First-principles data

Formula & Space group & System & Method & Mean density of states in a window of roughly ±0.4 eV centred on EF [states/eV per atom] \\
\hline
La2N2Zn & #139 & aluminum dopant on a zinc site (Al_Zn), substituted fraction x = 1/5 & DFT (r2SCAN) & 0.254 \\
Al4BaMg8 & #139 & calcium dopant on a magnesium site (Ca_Mg) (10-fold site), substituted fraction x = 1/32 & MS-PBEl & 0.397 \\
AuBiOS & #67 & - & hybrid DFT (HSE06) & 0.024 \\
In4N3P & P3m1 & Cd substituting for In (site 2 of 4), 1 in 16 & DFT-PBEsol & 0.086 \\